Computed values

LAK on r2SCAN geometries run on amorphous InGaZnO4 with a low mass density of 5.24 g cm⁻³, O atom (bonded to 1 In and 2 Zn; 2.64 Å from the defect) at an O vacancy holding two H (charge +2; as one H on metal and a hydroxyl; the missing O was bonded to 2 Ga and 1 Zn; nearest metals Ga at 1.8 Å, Zn at 2.0 Å, Ga at 2.7 Å, Zn at 3.1 Å and Zn at 3.6 Å) (remark: such values missed their lab check; a learned potential made the glass) finished: quadrupole coupling C_Q of ¹⁷O = 3.59 MHz